Al5 La4 Sr1 [P4/mmm, #123] / r2SCAN / electronic density of states at the Fermi level N(E$_{F}$): 0.47 per eV per atom
Y2Ir2Si [C2/c] / HSE06 / computed band gap E$_{g}$: 0.0 eV
Hf5 Si4 [P6$_{3}$/mcm, #193] / r2SCAN / electronic density of states at the Fermi level N(E$_{F}$): 0.36 per eV per atom
C2 Cs1 N7 O6 [P$\bar{1}$, #2] / r²SCAN shifted to the HSE06 gap / direct absorption onset at α = 1 μm⁻¹: 3.97 eV / computed absorption threshold measured from the band-gap energy: 0.10 eV / direct absorption onset at α = 10 μm⁻¹: 4.28 eV / direct absorption coefficient at 589 nm: 0.00 per μm / theoretical maximum power conversion efficiency of a 0.5 μm thick solar cell from direct absorption: 0.1 %